DFT results

Within rev-vdW-DF2, BeZrTe in R3̄m is found to have a net moment of 0.0 μB/atom. CaSiF₆ (calcium fluosilicate) in R3̄ was studied in PBE0, where its net moment equals 0.0 μB/atom.